Calculated properties

NbS$_{2}$, sheet by PBE => vacuum work function 6.18 eV
tetragonal AgNaCl$_{2}$ (space group No. 123), 3 + 3 superlattice by r2SCAN => m$_{h}$* (harmonic average over directions) 0.755 m_0
GeSb$_{2}$Te$_{4}$, sheet by LDA (remark: doubtful) => CBM depth below vacuum 4.22 eV
SnSeTe, sheet, two layers, parallel, Te over Se by LDA (remark: doubtful) => vacuum work function 5.32 eV
SnTe$_{2}$, sheet, two layers, parallel, Te over a deeper Te by LDA (remark: doubtful) => density of states N(E) averaged over approximately E$_{F}$ ± 0.2 eV 0.565 states/eV per atom
HfTe$_{2}$, sheet, two layers, turned 180°, Te over Hf by PBEsol => density of states N(E) averaged over approximately E$_{F}$ ± 0.2 eV 0.289 states/eV per atom
NiPtSe$_{2}$, sheet, two layers, turned 180°, Se over Pt by optB88-vdW (remark: doubtful) => vacuum work function 5.13 eV
monoclinic NiPdSe$_{4}$ (space group No. 10) by PBE => incompressibility 48 GPa
orthorhombic PtFe$_{2}$B$_{3}$ (space group No. 63) by r2SCAN (remark: not the ground state) => maximum local spin moment 1.651 μB
trigonal LuYO$_{3}$ (space group No. 164), 2 + 2 superlattice by MACE-MPA-0 (machine-learned potential) => G$_{H}$ 53.37 GPa, Young's modulus (Voigt–Reuss–Hill average) 143.8 GPa, elastic stiffness c11 265.1 GPa, elastic stiffness c12 147.5 GPa, elastic stiffness c13 107.6 GPa, elastic stiffness c33 192.3 GPa
MoSe2, sheet, two layers, turned 180°, Se over Se by HSE06@PBE => CBM depth below vacuum 3.52 eV
orthorhombic Ga$_{6}$As$_{4}$BiSb (space group No. 31), 2 + 2 superlattice by PBE => mean bond length at the Sb site for 4-fold coordination 2.649 Å
rhombohedral NbAgO$_{3}$ (space group No. 167) by AM05 (remark: doubtful: it includes the strain energy of another functional's geometry) => ΔE$_{f}$ -1.86 eV/atom
trigonal CdMnAsI (space group No. 156) by PBE => total magnetic moment per atom 1.10 μ_B/atom
PbI2, sheet, two layers, parallel, I over I by PBE+D3(BJ) => E$_{vac}$ − E$_{VBM}$ 6.21 eV
monoclinic TiCl$_{4}$ (space group No. 13) by LDA (remark: doubtful) => electron effective mass m* 3.90 m_0
AgCuNiSn (space group Pm) by PBEsol => mean bond length at the Ni site for 12-fold coordination 2.752 Å
CdI2, sheet, two layers, parallel, I over Cd by PBE+D3(BJ) => E$_{vac}$ − E$_{VBM}$ 6.25 eV
monoclinic Ti$_{2}$Hf$_{2}$CN (space group No. 3), 2 + 2 superlattice by AM05 => ΔE$_{f}$ -1.06 eV/atom
paraelectric NbLiO$_{3}$ (space group No. 167) by HSE06@PBE => calculated band gap E$_{g}$ 4.45 eV [experimental value: NbLiO3 (R3c): band gap 4.0 eV (approximate value)]
CuIr (space group P4/mmm), 3 + 3 superlattice by PBE => c-axis resistivity–mean free path product 11.02 10⁻¹⁶ Ω m²
Sc2GaAlO6 (space group R3) by vdW-DF-cx => electron effective mass m* 0.62 m_0
SnS2, sheet, two layers, turned 180°, S over S by HSE06 => calculated smallest direct gap 2.585 eV
hexagonal CdZnAgAuMg$_{2}$ (space group No. 187), 1 + 1 superlattice by PBEsol => density of states N(E) averaged over approximately E$_{F}$ ± 0.4 eV 0.275 states/eV per atom
monoclinic SnZrO$_{4}$ (space group No. 14) by r2SCAN => volume 12.5 Å³/atom
Y3Ge2F (space group P-4m2) by PBEsol => ρ 5.176 g/cm^3, mean nearest-neighbour (NN) spacing 2.600 Å, cell length a 3.944 Å, c-axis length 8.886 Å, mean bond length at the Ge site for 8-fold coordination 2.988 Å
rhombohedral ordered Ba$_{0.5}$Sr$_{0.5}$CaNCl (space group No. 160), 2 + 2 superlattice by PBE (remark: doubtful) => m$_{h}$* (harmonic average over directions) 4.088 m_0
C, sheet, two layers, parallel, C over a hollow by r²SCAN+rVV10 (remark: doubtful) => vacuum work function 4.32 eV
ordered In$_{0.5}$Ga$_{0.5}$S$_{0.5}$Se$_{0.5}$, sheet, two layers, parallel, Se over S by RPBE+D3 (remark: doubtful) => E$_{vac}$ − E$_{VBM}$ 6.31 eV
tetragonal ordered Hf$_{0.5}$Zr$_{0.5}$Si$_{0.5}$Ge$_{0.5}$O$_{4}$ (space group No. 82), 1 + 1 superlattice by SevenNet-l3i5 (machine-learned potential) => incompressibility 220 GPa
SnGe3TeSe2S (space group Pm), 2 + 2 superlattice by SCAN (remark: doubtful: it includes the strain energy of another functional's geometry) => ΔE$_{f}$ -0.17 eV/atom
InSe, sheet, two layers, turned 180°, Se over In by PBE+D3(BJ) => CBM depth below vacuum 4.60 eV